DFT results

Task: estimate the r2SCAN result for an O atom (bonded to 3 In and 1 Zn; 2.98 Å from the defect) at an O vacancy holding one H (charge +1; as H on metal; the missing O was bonded to 1 In and 2 Ga; nearest metals Ga at 1.9 Å, Ga at 2.2 Å, In at 2.8 Å, In at 3.4 Å and In at 3.5 Å) in amorphous In-Ga-Zn oxide (In:Ga:Zn = 3:1:1) (remark: not checked against measurements; a learned potential made the glass; without the cell's charged background, about 0.2 eV higher per unit of positive charge; with the core hole its sign may differ).
Answer: O 1s binding energy shift in the initial-state approximation, relative to the O mean in the pristine film 0.05 eV and change in the atom's initial-state O 1s binding energy on introducing the defect 0.18 eV

Q: What does DD-PBE0 on HSE06 geometries give for the (Ge_Ga + Zn_Ga) complex in β-Ga2O3 (charge +1, spin 1/2, on the Ga site with 4 O at a mean 1.84 Å and the Ga site with 4 O at a mean 1.84 Å, about C1 symmetry, nucleus: O with 3 Ga at 1.87 to 2.02 Å, 2.41 Å from the atom with the most spin)?
A: The a_iso(¹⁷O) is -51.2 MHz, the axial component of the ¹⁷O hyperfine tensor, (A∥ − A_iso)/2 is -37.2 MHz, the ¹⁷O quadrupolar coupling constant C_Q is 1.55 MHz and the spin density integrated over the atom's Voronoi cell is 0.218 electrons.

Task: estimate the r2SCAN result for Si on Hf's site next to a vacancy of O in monoclinic HfO2 (P21/c) (on the O site with 3 Hf neighbours at a mean 2.08 Å, net spin 0 μB at charge 0 and 1 μB at charge -1) (remark: the host also self-traps holes; such energies were too low in their lab check).
Answer: vertical photoluminescence energy for hole capture at charge -1 2.60 eV

Task: estimate the HSE06 result for the (N_O + Na_i) complex in alpha-quartz O2Si (P3221) (charge +1, spin 1/2, about C1 symmetry, nucleus: O with 2 Si at 1.60 to 1.62 Å, 2.68 Å from the atom with the most spin).
Answer: smallest-magnitude principal value of the ¹⁷O hyperfine tensor 4.65 MHz, intermediate-magnitude principal value of the ¹⁷O hyperfine tensor 4.66 MHz, largest-magnitude principal value of the ¹⁷O hyperfine tensor -16.4 MHz and core-polarisation term of the isotropic ¹⁷O HFCC 5.62 MHz

Task: estimate the finite-field PBEsol result for those unreacted Si-H bonds that were held in place (7 per cell) around the step Si-H* + B2H6 → Si-B2H5* + H2 on Si(100)-(2×1), with one H on each dimer atom (1.2 nm² cell) (remark: not checked against measurements; each bond is taken as a local mode).
Answer: total stretching-mode intensity I_IR before the reaction step (surface-normal field) 95 km/mol

Q: What does r²SCAN ΔSCF on r²SCAN+rVV10 geometries give for a C atom (in C2H6In; bonded to 3 H and In; one of 2 alike) of the adsorbed product of the step O-H* + InMe3 → O-InMe2* + CH4 on TiN(111), with a full layer of O in the places of the next N, and H on one O in three (coverage 1.08 per nm²) (remark: not checked against measurements; an idealized termination; the product may have lower forms; the hole is probably overscreened in this small cell)?
A: The work-function-corrected C 1s BE shift (adsorbate-free surface Φ added) relative to C coordinated to 3 H and one In in trimethylindium (TMI) vapor is -1.43 eV and the final-state (screening) part of the C 1s shift (relative to C bonded to 3 H and In in gaseous InMe3, after adding the adsorbate-free surface's work function) is -1.47 eV.

Task: estimate the rev-vdW-DF2 result for the band of the symmetric Ru-C stretch of CH3 bonded to three Ru (one mode per cell) at the reacting site after the step NMe2* → NMe* + CH3* (earlier: NMe2 is adsorbed alone) on clean Ru(0001) surface (1.0 nm² cell) (remark: such values missed their lab check in r2SCAN+rVV10; the product may have lower forms).
Answer: vibrational frequency in the harmonic approximation 383 cm^-1

Q: What does r²SCAN on r²SCAN+rVV10 geometries give for free-standing rs-GaN(100) (bulk space group Fm-3m, thickness of 8 cation layers) (2×2 cell, with 2 H2O taken up on each face per 36 Å² cell) (remark: not checked against measurements)?
A: The bulk energy of the source polymorph relative to wurtzite (P63mc) is 929.5 meV per cation.

Q: What does r²SCAN+rVV10 on rev-vdW-DF2 geometries give for an ordered monolayer of the alkene C6H12 (C-H* + R-CH=CH2 → C-CH2CH2R*, R = butyl) on fully H-terminated diamond (111), i.e. one H atop each top-layer C (3.65 molecules per nm², 1 per cell) (remark: this kind of calculation missed its lab check; such changes were mostly too negative)?
A: The WF shift vs. uncoated substrate (flat-band vacuum-level step) is -0.25 eV.

Q: What does HSE06 ΔSCF on r²SCAN+rVV10 geometries give for an N atom (bonded to C and N, and to Zr of the surface) of intact adsorbed 1,2,4-triazole on OH-terminated m-ZrO2(-111) (4.5 bridging OH nm⁻²) (coverage 0.75 per nm²) (remark: its lab check passed, but had no case like this)?
A: The E_B(N 1s) (adsorbate-free surface E_vac = 0, calibrated to one experimental line) is 405.19 eV.

Q: What does HSE06 ΔSCF on r²SCAN+rVV10 geometries give for an F atom (in F5Mo; bonded to Mo, and to Zn of the surface; F-Mo 2.01 Å, F-surface Zn 1.94 Å) of reacted MoF6 (split into F5MoO (with O from the slab, on Zn) and F (on Zn)) on unfunctionalized (10-10) face of ZnO in the wurtzite structure (coverage 0.75 per nm²) (remark: its lab check passed, but had no case like this; other products may be lower)?
A: The E_B(F 1s) (adsorbate-free surface E_vac = 0, calibrated to one experimental line) is 690.88 eV.

Q: What does PBEsol on r²SCAN geometries give for Ag migration by the vacancy mechanism in RuSi (Pm-3m) (on Si's site, paired with a vacancy of Si) (remark: not checked against measurements; may not be converged with the cell's size)?
A: The E_b(solute–vacancy), with E_b > 0 for attraction is -0.25 eV.